{"compound": "C", "space_group": "Fd-3m", "system": "O on C's site, charge +2", "method": "HSE06 (partly with r²SCAN force constants) + T-matrix", "remark": "not checked against measurements; from a small supercell, whose images affect the defect strongly", "resonance frequency for phonon scattering [THz]": 9.6}
{"compound": "4H-silicon carbide", "system": "Ni interstitial (Ni_i), 4H, neutral charge state", "method": "PBEsol (partly with r²SCAN force constants) + T-matrix", "remark": "not checked against measurements; from a small supercell, whose images affect the defect strongly", "resonance frequency for phonon scattering [THz]": 4.9}
{"compound": "c-silicon", "system": "Cu on a lattice site (Cu_Si), in the q = -1 charge state", "method": "r²SCAN + T-matrix", "remark": "not checked against measurements; rough, as its electronic state depends on the k-points; sensitive to a small gap between the defect's levels", "resonance frequency for phonon scattering [THz]": 2.4}